We ran LDA on r2SCAN geometries on the intrinsic stacking fault on (111) in CdS (F-43m) and found that its planar fault energy is -4.4 mJ/m².